[r2SCAN] Ag2BeSiS4 in I-4: bulk over shear modulus = 3.16, longitudinal sound speed = 5.05 km/s, transverse sound speed = 2.38 km/s, mean sound speed = 2.68 km/s, Debye temperature = 299 K, minimum lattice thermal conductivity = 0.76 W/(m K)
[r2SCAN] RbZn₄(BO₃)₃ in P2/c, No. 13: bulk over shear modulus = 2.58, longitudinal sound speed = 4.87 km/s, transverse sound speed = 2.46 km/s, mean sound speed = 2.76 km/s, Debye temperature = 351 K, minimum lattice thermal conductivity = 1.0 W/(m K)